Computed values

Compound & System & Functional & Remark & Isotropic ¹⁴N hyperfine coupling a [MHz] & Axial ¹⁴N hyperfine coupling b (A∥ = a + 2b) [MHz] \\
\hline
beta-Si$_3$N$_4$ & Al-on-Si substitution, charge 0, spin 1/2, about Cs symmetry, nucleus: N with 2 Si at 1.77 Å and 1 Al at 1.91 Å, with the most spin & r2SCAN on HSE06 geometries & in a test radical the isotropic part was over 25% off the all-electron value & 39.0 & 30.4 \\